r2SCAN, of the electrons alone, at long wavelengths predicts that rhombohedral Li1 Sb1 Te2 (space group R-3m, No. 166) has a birefringence Δn of 1.027 and a refractive index of 4.150.

isotropic Eliashberg theory in r2SCAN predicts that cubic Pt1 Ti1 Zn2 (space group F-43m, No. 216) has a Tc (isotropic Migdal–Eliashberg) of 0.3 K.

isotropic Eliashberg theory in r2SCAN gives hexagonal Pb2 Ru1 Zr6 (space group P-62m, No. 189) a Tc obtained from the isotropic Eliashberg equations with the r²SCAN functional of 6.8 K.

DFT (r2SCAN) gives monoclinic O5 Pb2 Te1 (space group C2/c, No. 15) a net magnetic moment μ of 0.00 μB/atom.

DFT (r2SCAN) predicts that tetragonal Li1 Mg2 Pt2 Sb2 (space group P-4m2, No. 115) has a bulk resistivity at room temperature of 14.1 micro-ohm cm.

DFT (r2SCAN) gives monoclinic F24 Lu4 Na7 Rb5 (space group P2, No. 3) a V/N of 15.9 Å³/atom.

DFT (r2SCAN) gives monoclinic B4 Dy1 Nd3 O12 (space group Pm, No. 6) a V/N of 11.5 Å³/atom.

DFT (r2SCAN) predicts that monoclinic Bi1 Ga1 O3 (space group Cm, No. 8) has a mass per unit volume of 8.33 g/cm^3, a formation energy with respect to competing phases of 28 meV atom⁻¹ and a cohesive energy (E_coh) of 4.40 eV atom⁻¹.

r2SCAN+rVV10 predicts that cubic As1 K3 Se3 (space group P213, No. 198) has a mass per unit volume of 3.18 g/cm^3, a formation energy with respect to competing phases of -49 meV atom⁻¹ and a cohesive energy (E_coh) of 3.06 eV atom⁻¹.

DFT (r2SCAN) predicts that Y2B3H (space group Cmcm) has a mass per unit volume of 4.79 g/cm^3, a cohesive energy (E_coh) of 5.47 eV atom⁻¹ and a Fermi-level density of states of 0.251 per eV per atom.

DD-RSH-CAM with spin-orbit coupling predicts that monoclinic Cl1 O1 Sb1 (space group C2/m, No. 12) has a computed band gap of 4.36 eV.

DFT (PBEsol) gives SrZn(CN2)2 (space group I-42d) a net magnetic moment μ of 0.00 μB/atom.